Calculated properties

With transition-state theory on rev-vdW-DF2//r2SCAN+rVV10, we obtain for H2 adsorbed on Si(100)-(2×1), with one H on each dimer atom, carrying the product of Mo(CO)6 → Mo(CO)5* + CO (cell footprint 1.18 nm²) (remark: not checked against measurements) a common logarithm of k_des in s⁻¹ for the molecularly adsorbed species leaving intact at 150 °C of 12.3, a common logarithm of k_des in s⁻¹ for the molecularly adsorbed species leaving intact at 250 °C of 12.2, a common logarithm of k_des in s⁻¹ for the molecularly adsorbed species leaving intact at 350 °C of 12.2 and a common logarithm of k_des in s⁻¹ for the molecularly adsorbed species leaving intact at 450 °C of 12.1.
Calculations on Ni substituting for Cd in greenockite (CdS) with r2SCAN+rVV10 yield a nearest-neighbour Ni–S distance, charge state 0 of 2.30 angstrom, a nickel displacement from the lattice site in the 0 charge state of 0.10 angstrom, a nearest-neighbour Ni–S distance, charge state -1 of 2.28 angstrom and a nickel displacement from the lattice site in the -1 charge state of 0.06 angstrom.
With HSE06 on r2SCAN geometries, we obtain for an O atom (bonded to 4 In; 3.49 Å from the defect) at interstitial H (charge -1; as H on metal; nearest metals Zn at 1.6 Å, In at 1.9 Å, In at 2.9 Å, Zn at 3.1 Å and In at 3.5 Å) in non-crystalline In-Zn oxide of metal composition In:Zn = 5:1 (remark: such values missed their lab check; a learned potential made the glass; usually not the lowest form at this charge) a C_Q(¹⁷O) of 1.41 MHz.
Calculations on the rock-salt phase of Al0.75Sc0.25N containing 12.5 at.% Be (cation basis) with a compensating N-site vacancy fraction of 4.17% (zero external stress, random alloy modelled by one Al30Sc12Be6N46 SQS) with DFT (LDA) (remark: not checked against measurements) yield an a lattice parameter of 4.143 angstrom.
With rev-vdW-DF2, we obtain for the H-transfer step from adsorbed CH2CCHC to the Ir(111) surface, CH2CCHC* → CHCCHC* + H* (remark: not checked against measurements) a surface reaction energy ΔE, each adsorbate in its own cell of 0.19 eV.
With r2SCAN on HSE06 geometries, we obtain for interstitial F next to interstitial H in bixbyite In2O3 (Ia-3) (charge +1, spin 1/2, about C1 symmetry, nucleus: In with 5 O at 2.10 to 2.21 Å and 1 F at 2.14 Å, 4.38 Å from the atom with the most spin) (remark: the defect's images may have set the spin's place) an indium-115 quadrupole coupling constant eQV_zz/h of 223 MHz and a Voronoi spin population of the atom of 0.001 electrons.
Calculations on the etch step (*N)2(*NH)Si(NH2) + HF(g) + HF(g) → (*N)2(*NH)SiF + HF(g) + NH3(g) (HF replacing NH2, with a second HF as the proton's relay) on (0001) surface of β-Si3N4 with 6.0 NH2 nm⁻² and 6.0 NH nm⁻² (simulation cell with a 1.50 nm² cross-section parallel to the surface) with r2SCAN+rVV10 yield a bond distance of the new Si–F bond in the final state of 1.61 angstrom.
Calculations on the reaction Si-O + HBr → Si-Br + H-O of one molecule with one Si-O bond in organosilicate glass (SiCOH) with one methyl group to each Si (modelled as Si22C22O33H66) (at one 1.65 Å bond picked for a low product, with the attacked Si bonded to 3 O and 1 C, and the leaving O to 2 Si at an angle of 128° to the bond) with r2SCAN+rVV10 (remark: not checked against measurements; the glass is a bond-switching model) yield an initial-state energy (molecule next to the bond) referenced to the free gas and the bare glass of -0.19 eV.
Calculations on an In atom (in Cl3HHfInO2; bonded to 2 O, and to 2 O of the surface) of the adsorbed product of the step In-O-H* + HfCl4 → In-O-HfCl3* + HCl (earlier: InMe3 binds at O-H and loses Me as CH4, then H2O replaces the grafted group's Me with OH, releasing CH4 (twice)) on SiO2(101) (α-cristobalite, single SiOH: 4.9 nm⁻²) (θ = 0.61 nm⁻²) with r2SCAN ΔSCF on r2SCAN+rVV10 geometries (remark: its lab check passed, but had no case like this; its calibration, in a metal, may not carry over; the product may have lower forms) yield an In 3d5/2 core-level binding energy (CLBE, from the surface's pre-adsorption vacuum level, aligned to one measured peak) of 451.45 eV.
With HSE06 on r2SCAN geometries, we obtain for a Zn atom (bonded to 5 O; 3.28 Å from the defect) at an O vacancy holding one H (charge -1; as H on metal; the missing O was bonded to 1 Ga and 3 Zn; nearest metals Ga at 1.8 Å, Zn at 1.9 Å, Zn at 2.2 Å, Zn at 2.6 Å and Zn at 3.3 Å) in amorphous 1:3:6 indium-gallium-zinc oxide (remark: such values missed their lab check; a learned potential made the glass; metals trap two of the electrons, and in HSE06 such forms are almost never as stable as charge +1) a ⁶⁷Zn quadrupolar coupling constant C_Q of 15.4 MHz.
Calculations on gaseous Rh(PH3) (name: (phosphine)rhodium) with r2SCAN-D4//ωB97X-D3(BJ) (remark: not checked against measurements; a ground state's spin is unsure; more diffuse functions might bind the anion more) yield an adiabatic electron affinity (EA_a) of 0.51 eV and a vertical detachment energy of the anion of 0.49 eV.
With PBE0-D3(BJ), we obtain for gaseous Ta(NtBu)(OEt)3 a r(Ta-N) between the central atom and the ligand of 1.767 angstrom, a r(Ta-O) between the central atom and the ligand of 1.898 angstrom, an intrinsic atomic orbital charge on the central Ta of 1.60 e and a QTAIM charge on the central Ta of 2.75 e.
With LAK on r2SCAN geometries, we obtain for a Zn atom (bonded to 4 O at 1.94 to 2.11 Å) in amorphous In-Ga-Zn oxide (In:Ga:Zn = 1:1:4) (defect-free, quenched sample 4) (remark: such values missed their lab check; a learned potential made the glass) a ⁶⁷Zn quadrupolar coupling constant C_Q of 20.0 MHz.
With DFT (r2SCAN), we obtain for interstitial F at the coincidence interface of Si-terminated NiSi2(111) with Ti-terminated TiN(111) (lowest-energy site, one solute atom per 0.88 nm², 7:12 surface unit cell match, twist angle 10.9°, TiN strain -2.8% and -2.8%) (remark: an idealized interface, with no sites tried inside the TiN) a shortest F-Ti distance from the solute of 1.97 angstrom, a shortest F-Ni distance from the solute of 2.49 angstrom, a shortest F-N distance from the solute of 2.64 angstrom, a shortest F-Si distance from the solute of 2.65 angstrom, a net atomic charge of the F solute (Bader) of -0.83 e and a magnetic moment of the F solute (Hirshfeld) of 0.00 μB.
Calculations on the GeBr2I + Br⁻ channel of DEA to gaseous GeBr3I with PBE0-D3(BJ)//ωB97X-D3(BJ) (remark: not checked against measurements) yield a thermochemical threshold Eth(0 K) of -0.29 eV.
With HSE06 on r2SCAN geometries, we obtain for an O atom (bonded to 2 In and 1 Ga; 3.57 Å from the defect) at an O vacancy (charge 0; the missing O was bonded to 1 In and 2 Ga; nearest metals In at 1.7 Å, Ga at 1.8 Å, Ga at 2.5 Å, Ga at 3.3 Å and In at 3.4 Å) in non-crystalline In-Ga oxide of metal composition In:Ga = 2:1 (remark: such values missed their lab check; a learned potential made the glass; includes a lasting rearrangement of the glass) a C_Q(¹⁷O) of -5.64 MHz.